Computed values

Compound & Space group & Method & Result \\
\hline
InOSc & R$\bar{3}$m & r²SCAN & surface energy of the most stable facet and termination 0.66 J m-2; WF of the most easily formed facet in its most stable termination 3.43 eV \\
InSb$_{4}$Te$_{7}$ & P$\bar{3}$m1 & r2SCAN+rVV10 & surface energy of the most stable facet and termination 0.15 J m-2; WF of the most easily formed facet in its most stable termination 4.66 eV \\
CdNTi$_{2}$ & P6$_{3}$/mmc & r²SCAN & surface energy of the most stable facet and termination 0.81 J m-2; WF of the most easily formed facet in its most stable termination 4.57 eV \\
NbSe4 & P4/mcc & r2SCAN+rVV10 & surface energy of the most stable facet and termination 0.22 J m-2 \\
BaNi$_{2}$Sn$_{2}$ & C2/m & r²SCAN & surface energy of the most stable facet and termination 0.47 J m-2; WF of the most easily formed facet in its most stable termination 1.97 eV \\
Cu3ScO6 & Cmmm & r²SCAN & surface energy of the most stable facet and termination 0.87 J m-2 \\
Nb3SeS3 & P63/m & r2SCAN+rVV10 & surface energy of the most stable facet and termination 0.50 J m-2; WF of the most easily formed facet in its most stable termination 5.05 eV \\
BGdMgNi$_{3}$ & P6/mmm & r2SCAN+rVV10 & surface energy of the most stable facet and termination 1.14 J m-2; WF of the most easily formed facet in its most stable termination 4.24 eV \\
B$_{4}$Rh$_{5}$Sr$_{2}$ & Fmmm & r²SCAN & surface energy of the most stable facet and termination 1.18 J m-2 \\
LaZrSb & I4/mmm & r²SCAN & surface energy of the most stable facet and termination 0.64 J m-2; WF of the most easily formed facet in its most stable termination 2.23 eV \\
CeSb2 & Cmce & r2SCAN+rVV10 & surface energy of the most stable facet and termination 0.59 J m-2; WF of the most easily formed facet in its most stable termination 4.56 eV \\
eta-Al$_{2}$NNiTi$_{3}$ & - & r²SCAN & surface energy of the most stable facet and termination 2.01 J m-2; WF of the most easily formed facet in its most stable termination 4.36 eV \\
AsGaY$_{2}$ & Cmcm & r²SCAN & surface energy of the most stable facet and termination 0.81 J m-2; WF of the most easily formed facet in its most stable termination 3.52 eV \\
Y2Mg2Os & I4/mmm & r2SCAN+rVV10 & surface energy of the most stable facet and termination 0.84 J m-2; WF of the most easily formed facet in its most stable termination 3.28 eV \\
NRh$_{2}$Zr$_{4}$ & Fd$\bar{3}$m & r²SCAN & surface energy of the most stable facet and termination 1.66 J m-2; WF of the most easily formed facet in its most stable termination 2.96 eV \\
CMoV & P3m1 & r²SCAN & surface energy of the most stable facet and termination 3.19 J m-2; WF of the most easily formed facet in its most stable termination 3.97 eV \\
HfZrN2 & R-3m & r²SCAN & surface energy of the most stable facet and termination 1.60 J m-2; WF of the most easily formed facet in its most stable termination 2.10 eV \\
Zr4BN2 & C2/m & r²SCAN & surface energy of the most stable facet and termination 1.88 J m-2; WF of the most easily formed facet in its most stable termination 3.34 eV \\
Y2FeAl3 & R-3m & r²SCAN & surface energy of the most stable facet and termination 1.08 J m-2; WF of the most easily formed facet in its most stable termination 3.14 eV \\
Cd$_{4}$Sc$_{5}$ & P6$_{3}$/mcm & r²SCAN & surface energy of the most stable facet and termination 1.08 J m-2 \\
OSiZr$_{3}$ & Cmcm & r²SCAN & surface energy of the most stable facet and termination 1.59 J m-2; WF of the most easily formed facet in its most stable termination 3.08 eV \\
NbSbZr & I4/mmm & r²SCAN & surface energy of the most stable facet and termination 0.85 J m-2; WF of the most easily formed facet in its most stable termination 4.24 eV \\
TiTaMo & C2/m & r²SCAN & surface energy of the most stable facet and termination 2.22 J m-2; WF of the most easily formed facet in its most stable termination 4.44 eV \\
Y3Cu2Ga & Cmcm & r²SCAN & surface energy of the most stable facet and termination 0.93 J m-2; WF of the most easily formed facet in its most stable termination 2.97 eV \\
HfMo$_{2}$Nb$_{6}$ & C2/m & r²SCAN & surface energy of the most stable facet and termination 2.05 J m-2; WF of the most easily formed facet in its most stable termination 3.45 eV \\
ZrS & P4/nmm & r²SCAN & surface energy of the most stable facet and termination 0.35 J m-2; WF of the most easily formed facet in its most stable termination 3.34 eV \\
AsSY$_{2}$ & Pnma & r²SCAN & surface energy of the most stable facet and termination 0.92 J m-2; WF of the most easily formed facet in its most stable termination 3.37 eV \\
Al$_{2}$CaCu$_{4}$ & I4/mmm & r²SCAN & surface energy of the most stable facet and termination 0.93 J m-2 \\
La$_{3}$Si$_{4}$Zn$_{4}$ & Immm & r2SCAN+rVV10 & surface energy of the most stable facet and termination 1.15 J m-2; WF of the most easily formed facet in its most stable termination 3.67 eV \\
Nb$_{12}$Te$_{16}$Tl & P$\bar{3}$ & r2SCAN+rVV10 & surface energy of the most stable facet and termination 0.32 J m-2; WF of the most easily formed facet in its most stable termination 4.74 eV \\
HfTiAl & P63/mmc & r²SCAN & surface energy of the most stable facet and termination 2.00 J m-2; WF of the most easily formed facet in its most stable termination 4.24 eV \\
Os$_{2}$Th$_{5}$ & C2/c & r2SCAN+rVV10 & surface energy of the most stable facet and termination 1.36 J m-2 \\